DFT results

Crystal	Symmetry	Case	Method	Remark	Result
monoclinic AuHgS	C2/m	-	HSE12	-	calculated band gap 1.8 eV
MoVSe2Te2	Pm	-	r²SCAN	-	net magnetic moment 0.1 μB per atom
hexagonal Zr<sub>6</sub>GaBi<sub>2</sub>	P-62m	neutral Bi vacancy defect, relative to the pure elements, supercell of 27 atoms	LDA	doubtful: it includes the strain energy of another functional's geometry	formation energy 4.4 eV
monoclinic In<sub>2</sub>Ga<sub>2</sub>BAs<sub>5</sub>	Cm	-	PBEsol	-	elastic Debye temperature 310.3 K
CoCu2Al8	C2/m	-	HSE06	-	calculated band gap 0.0 eV
tetragonal FeSi<sub>2</sub>(001) surface	P4/mmm	t<sub>film</sub> = 20.4 Å	optB88-vdW	-	density of states within about 0.2 eV of the Fermi level 0.427 states/eV per atom
β′-MoO3	P21/c	Au substituting for Mo (6-fold site), 1 in 8	r²SCAN	-	lattice constant a 7.346 Å; lattice constant b 7.373 Å; lattice constant c 10.36 Å; mean distance from the doped site to its 6 nearest neighbours 1.983 Å; change in volume per atom -3.955 %
orthorhombic Au<sub>4</sub>Al<sub>3</sub>	Fmmm	-	WC	-	density of states within about 0.4 eV of the Fermi level 0.190 states/eV per atom
tetragonal MoGeO<sub>4</sub>	I4<sub>1</sub>md	-	PBEsol	doubtful: differences from other cells or methods may come from unequal k-meshes, smearings or other settings	largest spin moment on one atom 0.955 μB
monoclinic In<sub>3</sub>GaSeS<sub>3</sub>	Pm	neutral In vacancy defect (next to 1 In, 2 S and 1 Se), supercell size: 32 atoms	r²SCAN+D3(BJ)-ATM	doubtful: it relaxed to a cell whose proportions differ from the given one's by over 8%	net spin moment of the cell 1 μB; largest spin moment on one atom 0.489 μB
TaW2CrN4	P1	neutral W vacancy (site 2 of 2), 32-atom cell, from the pure elements	HSE06	doubtful: it includes the strain energy of another functional's geometry	formation energy -1.3 eV
tetragonal Zr<sub>6</sub>Pb<sub>2</sub>O	P4/mnc	-	r²SCAN	-	lattice constant a 6.166 Å; lattice constant c 9.718 Å
tetragonal LaNbO<sub>4</sub>(101) surface	I4<sub>1</sub>/a	t<sub>film</sub> = 9.7 Å	PET-MAD-S 1.6+D3(BJ) (machine-learned potential)	-	surface energy 1.2 J/m²
monoclinic Au<sub>2</sub>SnBi<sub>2</sub>	P2<sub>1</sub>/m	-	MACE-MPA-0 (machine-learned potential)	-	bulk modulus 47 GPa
monoclinic CaGe<sub>2</sub>O<sub>5</sub>	-	substitutional Na on the Ca site, sublattice concentration 1/4	r²SCAN+D3(BJ)-ATM	-	net spin moment of the cell 1 μB; largest spin moment on one atom 0.708 μB
TiCl2	Fmm2	sheet, 2 layers	MS1	-	ionization potential 4.2 eV
Sc2HfZn6	P6/mmm	neutral Sc-on-Zn antisite, 27-atom cell, from the pure elements	SevenNet-l3i5 (machine-learned potential)	-	formation energy 1.4 eV
YMn2Si2(100)	#139	5.8 Å film	optB86b-vdW	-	net magnetic moment 0.8 μB per atom
tetragonal BaLaTe<sub>2</sub>	P4/mmm	substitutional Se on the Te site (next to 4 Ba and 2 La), sublattice concentration 1/16	r²SCAN	-	substitution energy -0.6 eV
cubic Ba<sub>2</sub>AuP	Fm-3m	-	LDA	-	hole mass (harmonic mean over directions) 0.195 m_e
Pd3Te2	Ibam	(010) surface, 21.9 Å film	r²SCAN	-	surface energy 0.4 J/m²
Mn2NiPd9Ga2	Cm	far pair	PBEsol	-	density of states within about 0.4 eV of the Fermi level 0.885 states/eV per atom; spin polarisation near the Fermi level 7.26 %; net spin moment of the cell 16.17 μB; largest spin moment on one atom 3.786 μB
L12 Fe<sub>3</sub>Pt	Pm-3m	substitutional Au on the Pt site, sublattice concentration 1/8	r²SCAN+rVV10	-	density of states within about 0.4 eV of the Fermi level 0.842 states/eV per atom; spin polarisation near the Fermi level -74.61 %; net spin moment of the cell 73.86 μB; largest spin moment on one atom 3.074 μB
tetragonal MnFe<sub>4</sub>Pt<sub>2</sub>Ni<sub>3</sub>	P4mm	-	PET-OMat-S (machine-learned potential)	-	elastic constant C44 109.0 GPa; Poisson's ratio (Hill average) 0.076